DFT results

B2 NiAl, Sb-for-Al substitution (Sb_Al); PBEsol (remark: not checked against measurements); formation energy change ΔE_form for a -1.5% hydrostatic change in cell volume: 127 meV; formation energy change ΔE_form for a +1.5% hydrostatic change in cell volume: -122 meV; ΔEf at -2% biaxial strain in the (001) plane: 122 meV; ΔEf at +2% biaxial strain in the (001) plane: -113 meV; strain-induced shift in formation energy, uniaxial stress along [100], ε = -1%: 16 meV; strain-induced shift in formation energy, uniaxial stress along [100], ε = +1%: -18 meV
amorphous InGaZnO4 of low density (5.53 g/cm³), O atom (bonded to 2 In and 1 Zn at 1.93 to 2.05 Å), defect-free, quenched sample 7; r2SCAN (remark: such values missed their lab check; a learned potential made the glass); ¹⁷O quadrupolar coupling constant C_Q: 5.62 MHz; quadrupolar asymmetry parameter ηQ: 0.41
wurtzite GaN (No. 186), Se-for-N substitution (Se_N), q = +1, w/o free-carrier scattering, directional avg.; HSE06 (partly with r2SCAN force constants) + T-matrix and Boltzmann transport (remark: the same calculation in r2SCAN missed its lab check on dopants that give free carriers; the defect's scattering is probably a little low); defect density threshold for 10% suppression of κph at T = 300 K: 6.8e+18 cm⁻³; defect density threshold for 50% suppression of κph at T = 300 K: 1.1e+20 cm⁻³
H2S adsorbed on fluorinated wurtzite ZnO(0001), with 5.6 bridging F per nm², associative (non-dissociative) adsorption at 0.92 nm⁻²; r2SCAN+rVV10 (remark: the slab has an unscreened polarization field; at best metastable, as a reacted form is lower in r2SCAN+rVV10); net charge of the adsorbed species by Bader partitioning: 0.14 e; vacuum level shift upon adsorption: -0.32 eV
ZrO2 (Pca21), P on Zr's site, in the growth that favours it most, with chemical potentials relative to the elements of 0 eV for P and -4.09 eV for Zr; r2SCAN with HSE06 band edges (remark: not checked against measurements); charge-state +1 formation energy (EF at the VB maximum): -0.44 eV; charge-state 0 formation energy (EF at the VB maximum): 3.31 eV; charge-state -1 formation energy (EF at the VB maximum): 6.28 eV; E_form (EF at midgap): 2.31 eV
amorphous Si3N4 with surface densities of 4.3 NH2 and 4.3 NH per nm², reaction N-H* + Hf(MeCp)2Me(OMe) → N-Hf(MeCp)2Me* + MeOH (Hf(MeCp)2Me(OMe) = methoxo(methyl)bis(methylcyclopentadienyl)hafnium) at a full inhibitor layer of acetic acid (bound by AcOH + NH2* → C2H3O2* + NH3; 4.3 per nm²), less one molecule per cell,, 1.16 nm² surface unit cell; rev-vdW-DF2//r2SCAN+rVV10 (remark: not checked against measurements; a spectator ligand has slipped on or left its metal; its edge-sharing tetrahedra may be unusually reactive; one patch of a glass that a learned potential made; the slab has a lower form); saddle-point energy relative to the isolated reactants: 1.58 eV; ETS − EIS, with the adsorbed state as initial state (IS): 2.53 eV; ETS(inhibited) − ETS(uninhibited), each at its best site: 1.50 eV; E(adsorbed products) − E(separated reactants): 1.30 eV; ΔE_rxn (separated reactants → separated products): 1.66 eV
six-coordinated surface site of ScF3(100), reaction Sc* + 3 F* + 2 Sn(acac)2(g) → Sc vacancy + ScF(acac)2(g) + 2 SnF(acac)(g) at a top Sc atom (originally bonded to 6 F), surface unit cell of 1.62 nm²; r2SCAN+rVV10 (remark: this method missed its lab check on which materials etch; includes a rearrangement of the surface; the vacancy's form may be peculiar to r2SCAN+rVV10); energy of the overall reaction per atom removed: 2.92 eV
amorphous mixed oxide of indium, gallium and zinc in the atomic proportions 2:2:1, Ga atom (bonded to 5 O; 2.55 Å from the defect) at interstitial H (charge +1; as a hydroxyl; nearest metals Ga at 2.3 Å, Ga at 2.5 Å, Ga at 2.5 Å, In at 2.6 Å and Zn at 3.0 Å); r2SCAN (remark: such values missed their lab check; a learned potential made the glass; the sign means little, as η is near 1); ⁷¹Ga quadrupolar coupling constant C_Q: 8.9 MHz; quadrupolar asymmetry parameter ηQ: 0.98
gaseous MoH2Cl3⁺, triplet, rearranged, cation of: trichlorodihydridomolybdenum; ωB97X-D3(BJ); Hirshfeld charge q(Mo): 0.78 e; Hirshfeld charge per H atom: 0.10 e; Hirshfeld charge per Cl atom: 0.01 e; Hirshfeld spin population on the Mo atom: 1.47; Hirshfeld spin on each H: 0.03; Hirshfeld spin on each Cl: 0.15
near-interfacial V_O defect with one S atom added, a-Al2O3 on a-InGaZn4O7, within non-crystalline Al2O3, 0.1 Å from interface no. 1; r2SCAN (remark: one site in one model; a nearby site is lower; a lower state of another sort isn't counted; a lower structure may be missing; includes a wider rearrangement of the stack; not checked against measurements); binding energy with respect to atomic S (positive = exothermic binding) at EF = EV + Eg/2 of amorphous InGaZn4O7: 2.70 eV; sulfur binding energy (positive when bound, relative to the free atom) for EF at the bottom of the conduction band of amorphous InGaZn4O7: 4.02 eV
zinc-blende Ge0.5Si0.5 (No. 216), Er-for-Si substitution (Er_Si), off-center erbium in the +1 charge state, ordered host model, no scattering by free electrons or holes; r2SCAN + T-matrix and Boltzmann transport (remark: this method missed its lab check on dopants that give free carriers; rough, as its electronic state depends on the k-points; the real, disordered material conducts heat much less well; sensitive to a small gap between the defect's levels); κL at 300 K with 1 × 10¹⁷ defects/cm³: 125 W/(m·K); 300 K lattice thermal conductivity at a defect density of 1E18 cm-3: 109 W/(m·K); phononic thermal conductivity at 300 K with 1 × 10¹⁹ defects per cubic centimetre: 68.9 W/(m·K); phonon thermal conductivity at 300 K and a defect density of 1 × 10²⁰ cm⁻³: 25.4 W/(m·K)
free pair of neutral fluorine and lead atoms, energies in the center-of-mass system, collision at zero impact parameter, lowest state found; scalar-relativistic r2SCAN (remark: not checked against measurements); r_min(E = 300 eV): 0.745 Å; r_min(E = 1000 eV): 0.524 Å; r_min(E = 3000 eV): 0.3551 Å
dissociative electron ionisation of an isolated CF3OH molecule into CF3⁺, neutral OH and 2 outgoing electrons, parent molecule: trifluoromethanol; PBE0-D3(BJ)//ωB97X-D3(BJ); thermochemical onset at 0 K: 13.80 eV
ZrF3-NHZr(OH)3 + H2O2 reaction (aq, Zr–N cleavage, O–O retained, cluster model of oxidized Zr nitride surface), 3 extra explicit H2O, [etchant] = 1 M, incoming ligand coordinates to the metal first; ωB97M-V/C-PCM//B3LYP-D4 (remark: this method missed its lab check; in ωB97M-V/SMD it lies below a neighboring minimum, so is no barrier from that side; includes the metal's uptake of water; the metal may hold too few waters; forms with a further bridge, which can be much lower, were left out); relative Gibbs energy of TS2 (hydrogen transfer, 25 °C, separated reactants as zero): -203.5 kJ mol⁻¹
SiH2(NEt2)2 adsorbed on bare Mo(110), associative (non-dissociative) adsorption at 0.65 nm⁻²; r2SCAN+rVV10 (remark: at best metastable, as a reacted form is lower in r2SCAN+rVV10); slab deformation energy: 0.29 eV; deformation energy of the adsorbate: 1.97 eV; interaction energy of the deformed adsorbate and surface: -6.01 eV; Ec^nl contribution to E_ads: -1.04 eV
α-GeTe (No. 160), Ir-for-Ge substitution (Ir_Ge); DD-RSH-CAM (remark: a further charge may be stable; this method missed its lab check); maximum stable charge state, q_max: 1 e; q_min (lowest stable charge state): -3 e
reaction Ir(cod)* → Ir* + cod* on Ir(111), cod: 1,5-cyclooctadiene; optB88-vdW//rev-vdW-DF2 (remark: the same calculation in rev-vdW-DF2 missed its lab check; only an estimate, as no saddle converged); barrier height from the adsorbed reactant to the transition state: 2.43 eV
Si–Si bond oxidation in SiH(SiH3)(OH)-SiH3 (Si cluster model) by aqueous HO2⁻, 3 extra explicit H2O, [etchant] = 1 M, multistep oxidation pathway; ωB97M-V/C-PCM//B3LYP-D4 (remark: this method missed its lab check; the change with temperature is unreliable); log10 of the Eyring rate constant per bond (s⁻¹) at 80 °C and 1 M etchant: 8.7
SiFN(CH3)2(ads) → N(CH3)2(ads) + SiF(ads) on Si-terminated t-MoSi2(112); r2SCAN+rVV10//rev-vdW-DF2 (remark: the same calculation in rev-vdW-DF2 missed its lab check; the surface itself rearranges; the top lies below the separated reactants or products); barrier height from the adsorbed reactant to the transition state: 0.16 eV
Si(111) capped by a monolayer of F, one on each topmost Si, etch step (*Si)SiF3 + *Si-F → *Si + *Si + SiF4(g) (SiF4 leaving, with a neighbour's F; once the site has reacted with 2 F2), surface unit cell of 1.15 nm²; rev-vdW-DF2//r2SCAN+rVV10 (remark: not checked against measurements; an adsorbed atom starts beneath the surface); reaction energy to the adsorbed products, before desorption: -0.54 eV
dissociative electron attachment to gas-phase SiClI yielding Cl⁻ and SiI; ωB97M-V//ωB97X-D3(BJ) (remark: not checked against measurements); thermochemical onset at 0 K: 0.81 eV
amorphous SiO2 with 4.1 OH per nm², C atom (in C5H9N2, which has no bond to the surface; bonded to H and 2 N) of reacted 1,3-dimethylimidazol-2-ylidene (turned into C5H9N2 (with H from the slab, with no bond to the surface)), coverage 0.69 per nm²; r2SCAN ΔSCF on r2SCAN+rVV10 geometries (remark: its lab check passed, but had no case like this; one small patch, and a learned potential made the glass; the surface is metastable, as it has a lower form; other products may be lower); C 1s BE (vs. E_vac of the adsorbate-free surface, one-point calibration to experiment): 293.04 eV
SiH2Cl2(ads) → SiHCl2(ads) + H(ads) on the Rh(111) surface; r2SCAN+rVV10//rev-vdW-DF2 (remark: the same calculation in rev-vdW-DF2 missed its lab check; it probably has a faster way to split; no saddle was found on the path; the slab's lower magnetic state isn't used; a reactant or product has no intact minimum); maximum energy along the proposed reaction path, relative to the gas-phase reactant: -0.44 eV
Ru(0001), with a full layer of H in fcc hollows, C atom (in C9H24NO3Si, which has no bond to the surface; bonded to 2 H, C and Si) of reacted (3-aminopropyl)triethoxysilane (turned into C9H24NO3Si (with H from the slab, with no bond to the surface)), coverage 0.63 per nm²; r2SCAN on r2SCAN+rVV10 geometries (remark: other products may be lower; the hole is probably overscreened in this small cell); Bader charge on C in the core-hole state, including the charge of the hole: -1.41 e; number of electrons gained by the adsorbate on core-hole formation from Bader analysis, which overestimates the charge transfer: 0.21